Simulation summary

Task: estimate the PBE result for C3GeSi3Sn (space group P3m1).
Answer: cell volume per atom 14.3 A^3/atom

Task: estimate the MACE-MPA-0 (machine-learned potential) result for Y2ScInN4 (space group I-4m2).
Answer: E_form -1.24 eV per atom

Task: estimate the PBE result for the Y(Sr) defect in SrTiO3 (STO) (space group Pm) (sublattice concentration 1/6).
Answer: lattice constant a 3.947 angstrom, cell length b 3.895 angstrom, length of lattice vector c 3.978 angstrom, ⟨d⟩ from the doped site to its 12 NNs 2.705 angstrom and volumetric strain based on volume per atom -0.708 %

Task: estimate the PBEsol result for LiO6SbZn3 (space group R-3c).
Answer: lattice constant a 9.137 angstrom and length of lattice vector c 10.62 angstrom